Calculated properties

- polar o-phase (Pca21) Hf0.5Zr0.5O2 (111) layer between two grounded Ir (111) contacts, 6 cation planes thick, ordered alloy, fcc Ir strained to fit the film, abrupt single-domain model, polarization counted from cubic fluorite, with 1/2 F added for each outermost cation at its top interface, polarized away from the top interface, planes counted from the interface that the polarization points away from: r²SCAN+rVV10 (remark: not checked against measurements) density of states at the Fermi level in cation plane 1 0.027 per eV per cation, density of states at the Fermi level in cation plane 2 0.0013 per eV per cation, density of states at the Fermi level in cation plane 3 8.1e-05 per eV per cation, density of states at the Fermi level in cation plane 4 0.00019 per eV per cation, density of states at the Fermi level in cation plane 5 0.0041 per eV per cation, density of states at the Fermi level in cation plane 6 0.072 per eV per cation
- Si0.5Ge0.5(100)-(2×1) at 1 ML H coverage (one H on each dimer atom), band of the Ge-H stretch of GeH bonded to three Si (one mode per cell) at the reacting site before the step Si-H* + Hf(NEtMe)4 → Si-Hf(NEtMe)3* + HNEtMe, 1.2 nm² cell: rev-vdW-DF2 (remark: one random arrangement of the alloy) mean length of the stretching bonds 1.554 Å
- fluorinated monoclinic HfO2(001) surface with 7.6 bridging F atoms per nm², N atom (bonded to 2 C and Hf; one of 2 alike) of intact adsorbed Hf(NMe2)4, coverage 0.95 per nm²: PBEsol ΔSCF on r²SCAN+rVV10 geometries (remark: not checked against measurements; one of several forms of this termination; the surface is metastable, as it has a lower form) core-level N 1s binding-energy shift (relative to N bonded to 2 C and Hf in gaseous Hf(NMe2)4) 0.32 eV
- an O vacancy near the interface of Si4O5N2 on Si(001), 1.3 Å into the Si from interface 2, total charge 0, reaction: Si-Si + H2 → Si-H + H-Si: HSE06 + transition-state theory with a kT/h prefactor (remark: one path at one site in one model; not checked against measurements) log10 of the zero-point-corrected forward rate per second (at 125 °C) 0.3, log10 of the zero-point-corrected forward rate per second (at 400 °C) 5.7, log10 of the zero-point-corrected reverse rate per second (at 125 °C) -4.7, log10 of the zero-point-corrected reverse rate per second (at 400 °C) 2.7
- additional Br atom in a-Ru50Ta50, mean over cells, without zero-point energy: RPBE on rescaled r²SCAN geometries (remark: not checked against measurements; the chain of hops may not join up in DFT; for H in metallic glasses such barriers are mostly above the measured ones; a learned potential made the glass) activation energy of permeation (per atom, from Br2 gas) 4.41 eV
- tungsten mononitride (Pm-3m, no. 221), Mg_i diffusion: PBEsol on r²SCAN geometries (remark: not checked against measurements; a structure wasn't relaxed in its final electronic state) migration barrier (in all three dimensions) 7.74 eV, solution energy at the highest saddle (against bulk Mg) 6.61 eV
- β-gallium(III) oxide, complex of an O vacancy and substitutional C on the O site, on the O site with 4 Ga neighbours at a mean 2.01 Å and the O site with 3 Ga neighbours at a mean 1.87 Å, net spin 1 μB at charge +3 and 0 μB at charge +2: r2SCAN (remark: one charge is never the lowest (negative U); the pair isn't bound at some charges; such values missed their lab check) effective phonon energy (charge +3, along the +3/+2 configuration coordinate) 33 meV, relaxation energy (charge +2, from the geometry of charge +3) 1.18 eV, Huang Rhys factor (charge +2, from the geometry of charge +3) 28, effective phonon energy (charge +2, along the +3/+2 configuration coordinate) 37 meV, emission width at 0 K (electron capture at charge +3) 0.55 eV
- hydroxylated α-Al2O3(1-102), with 4.1 terminal OH and 4.1 bridging OH per nm², after adsorbing 4.9 HCl per nm², 1.22 nm² cell: r²SCAN+rVV10 (remark: the starting surface has a lower form) highest occupied level of the slab's upper half (relative to vacuum) -7.70 eV, lowest unoccupied level of the slab's upper half (relative to vacuum) -1.60 eV